{"formula": "TaW5Mo6", "sg": "Immm", "case": "(001) surface, 13.4 Å film", "xc": "r2SCAN meta-GGA", "work function Φ [eV]": 4.66}
{"formula": "BaPd2GaSb(100) slab", "sg": "P4/nmm, No. 129", "case": "6.9 Å film", "xc": "r2SCAN meta-GGA", "work function Φ [eV]": 3.41}